B2GP-PLYP-D3(BJ)//ωB97X-D3(BJ) run on gas-phase dissociative electron attachment e⁻ + SbH2Ph → SbH2⁻ + Ph (remark: not checked against measurements) finished: thermochemical reaction threshold ΔE(0 K) = 1.62 eV
PBE0-D3(BJ)//ωB97X-D3(BJ) run on the gas-phase ion-pair formation e⁻ + CFClBr2 → CFClBr⁺ + Br⁻ + e⁻ (remark: not checked against measurements) finished: thermochemical reaction threshold ΔE(0 K) = 7.29 eV